Simulation summary

When a neutral Ne atom interacting with a neutral Sr atom in vacuum (lowest electronic state found, head-on collision, by centre-of-mass energy) is calculated with scalar-relativistic PBE0 (remark: not checked against measurements), the distance of closest approach (at 1 eV) is 2.110 Å, the distance of closest approach (at 3 eV) is 1.813 Å, the distance of closest approach (at 10 eV) is 1.508 Å, the distance of closest approach (at 30 eV) is 1.220 Å, the distance of closest approach (at 100 eV) is 0.910 Å and the distance of closest approach (at 300 eV) is 0.683 Å.

We ran scalar-relativistic PBE0 on an isolated pair of neutral Mn and Ru atoms (lowest electronic state found, head-on collision, by centre-of-mass energy) (remark: not checked against measurements) and found that its distance of closest approach (at 1 eV) is 1.752 Å, its distance of closest approach (at 3 eV) is 1.599 Å, its distance of closest approach (at 10 eV) is 1.406 Å, its distance of closest approach (at 30 eV) is 1.223 Å, its distance of closest approach (at 100 eV) is 1.002 Å and its distance of closest approach (at 300 eV) is 0.798 Å.

When an isolated pair of neutral Ir and Pt atoms (lowest electronic state found, head-on collision, by centre-of-mass energy) is calculated with scalar-relativistic MP2 (remark: not checked against measurements; lacks spin-orbit coupling, which matters here; less sure, as one determinant describes the pair poorly; far from CCSD(T), as second order isn't enough), the distance of closest approach (at 1 eV) is 1.811 Å.

We ran scalar-relativistic LDA on an isolated pair of neutral Zr and In atoms (lowest electronic state found, head-on collision, by centre-of-mass energy) (remark: not checked against measurements) and found that its distance of closest approach (at 1 eV) is 2.071 Å, its distance of closest approach (at 3 eV) is 1.951 Å, its distance of closest approach (at 10 eV) is 1.743 Å, its distance of closest approach (at 30 eV) is 1.492 Å, its distance of closest approach (at 100 eV) is 1.190 Å and its distance of closest approach (at 300 eV) is 0.932 Å.

When a neutral H atom interacting with a neutral Sr atom in vacuum (lowest electronic state found, head-on collision, by centre-of-mass energy) is calculated with scalar-relativistic r2SCAN (remark: not checked against measurements), the distance of closest approach (at 1 eV) is 1.411 Å, the distance of closest approach (at 3 eV) is 1.279 Å, the distance of closest approach (at 10 eV) is 1.033 Å, the distance of closest approach (at 30 eV) is 0.770 Å, the distance of closest approach (at 100 eV) is 0.516 Å and the distance of closest approach (at 300 eV) is 0.3203 Å.

When an isolated pair of neutral Ta and Re atoms (lowest electronic state found, head-on collision, by centre-of-mass energy) is calculated with scalar-relativistic LDA (remark: not checked against measurements), the distance of closest approach (at 300 eV) is 0.972 Å, the distance of closest approach (at 1000 eV) is 0.754 Å and the distance of closest approach (at 3000 eV) is 0.576 Å.

When an isolated pair of neutral Zn and Ga atoms (lowest electronic state found, head-on collision, by centre-of-mass energy) is calculated with scalar-relativistic ωB97M-V (remark: not checked against measurements), the distance of closest approach (at 1 eV) is 2.028 Å, the distance of closest approach (at 3 eV) is 1.809 Å, the distance of closest approach (at 10 eV) is 1.529 Å, the distance of closest approach (at 30 eV) is 1.265 Å, the distance of closest approach (at 100 eV) is 1.005 Å and the distance of closest approach (at 300 eV) is 0.788 Å.

When a neutral Ca atom interacting with a neutral Co atom in vacuum (lowest electronic state found, head-on collision, by centre-of-mass energy) is calculated with scalar-relativistic CCSD(T) (remark: not checked against measurements; less sure, as one determinant describes the pair poorly), the distance of closest approach (at 3 eV) is 1.613 Å.

When a neutral K atom interacting with a neutral Ta atom in vacuum (lowest electronic state found, head-on collision, by centre-of-mass energy) is calculated with scalar-relativistic ωB97M-V (remark: not checked against measurements), the distance of closest approach (at 300 eV) is 0.839 Å, the distance of closest approach (at 1000 eV) is 0.602 Å and the distance of closest approach (at 3000 eV) is 0.428 Å.

We ran scalar-relativistic r2SCAN on a neutral Li atom interacting with a neutral Ni atom in vacuum (lowest electronic state found, head-on collision, by centre-of-mass energy) (remark: not checked against measurements) and found that its distance of closest approach (at 1 eV) is 1.452 Å, its distance of closest approach (at 3 eV) is 1.286 Å, its distance of closest approach (at 10 eV) is 1.027 Å, its distance of closest approach (at 30 eV) is 0.821 Å, its distance of closest approach (at 100 eV) is 0.605 Å and its distance of closest approach (at 300 eV) is 0.4174 Å.

We ran scalar-relativistic CCSD(T) on a neutral C atom interacting with a neutral Ge atom in vacuum (lowest electronic state found, head-on collision, by centre-of-mass energy) (remark: not checked against measurements) and found that its distance of closest approach (at 1000 eV) is 0.3657 Å and its distance of closest approach (at 3000 eV) is 0.2228 Å.

When a neutral S atom interacting with a neutral La atom in vacuum (lowest electronic state found, head-on collision, by centre-of-mass energy) is calculated with scalar-relativistic Hartree-Fock (remark: not checked against measurements), the distance of closest approach (at 1000 eV) is 0.584 Å and the distance of closest approach (at 3000 eV) is 0.3952 Å.